DFT results

DFT-LDA gives Zr2TaRu6Sn3 [Cmmm] a computed electronic band gap of 0.00 eV.

Measurements on unstrained ZnSnAs2 (I-42d) find a band gap of 0.7 eV. M08-SO predicts that chalcopyrite ZnSnAs2 [I-42d] (-0.8% uniaxial strain along [001]) has a computed electronic band gap of 1.91 eV.

HSE06 hybrid DFT predicts that ordered Sn0.1Ge0.1Si0.8 [Cm] has a computed electronic band gap of 0.90 eV.

HSE06 hybrid DFT gives Cs3At2IBr3Cl3 [Cm] (on the lattice of Fr3At2IBr3Cl3) a computed electronic band gap of 2.97 eV.

HISS gives NiAs-type NbS ((10-10)-plane biaxial strain: +3%, cell clamped out of plane) a computed electronic band gap of 0.00 eV.

TM gives CaLa2GeN [P4/mmm] (same cell size and shape as CaLa2SnN) a computed electronic band gap of 0.00 eV.

revTPSS gives Y2Sc2AlN5 [R3m] (remark: doubtful: the gap is so narrow that the bands may be crossed or inverted) a computed electronic band gap of 0.11 eV.

DFT (PBEsol) gives LaCo2SnSi [I4mm] a computed electronic band gap of 0.00 eV.